4H-silicon carbide (P6_3mc), Ru_Si, 4H polytype, Si(h) site, q = 0 | r2SCAN meta-GGA | on-site IFC of Ru (softest axis): 20.6 eV/Å² | on-site force constant of Ru along the intermediate principal axis: 20.6 eV/Å² | on-site force constant of Ru along the stiffest direction: 21.2 eV/Å²